Computed values

Task: estimate the optB88-vdW result for an iron substitutional on niobium (FeNb) (next to 6 S) in trigonal ordered NbS<sub>1.5</sub>Se<sub>0.5</sub> (P3m1) (1 of 8 replaced) (remark: doubtful).
Answer: density of states within about 0.4 eV of the Fermi level 0.476 states/eV per atom

Task: estimate the GGA-PBEsol result for orthorhombic ordered Zr<sub>0.25</sub>Ti<sub>0.75</sub>Si (Pmmm).
Answer: density of states within about 0.4 eV of the Fermi level 0.571 states/eV per atom

Task: estimate the GGA-PBE result for Na2LiTe3 (Cmcm).
Answer: density of states within about 0.4 eV of the Fermi level 0.352 states/eV per atom

Task: estimate the LDA result for O substituting for N (site 3 of 4) in Hf5Zr2N7 (Immm) (14.3% O).
Answer: density of states within about 0.4 eV of the Fermi level 0.311 states/eV per atom

Task: estimate the r²SCAN result for a zirconium substitutional on niobium (ZrNb) in orthorhombic ScTaNb<sub>2</sub>Re<sub>2</sub> (Imm2) (with 12.5% zirconium).
Answer: density of states within about 0.4 eV of the Fermi level 0.497 states/eV per atom

Task: estimate the GFN1-xTB (tight binding) result for monoclinic NbW<sub>3</sub>S<sub>3</sub>Se<sub>4</sub>Te (Cm).
Answer: density of states within about 0.4 eV of the Fermi level 0.432 states/eV per atom

Task: estimate the GGA-PBEsol result for 6R-calcium disilicide.
Answer: density of states within about 0.4 eV of the Fermi level 0.192 states/eV per atom

Q: What does GGA-PBEsol give for tetragonal Ba<sub>2</sub>CuHgS<sub>4</sub> (P4/mmm) (remark: doubtful)?
A: The density of states within about 0.4 eV of the Fermi level is 0.116 states/eV per atom.